## BiPdSe (space group P213), Pt_Pd center, 1 of 8 replaced
optB88-vdW results
DOS near EF (about ±0.4 eV): 0.420 states/eV per atom

## ordered Ba0.5Ca0.5Te2 (space group P4/nbm), Sc_Ca center, 1 of 8 replaced
DFT (LDA) results
calculated HOMO-LUMO gap: 0.000 eV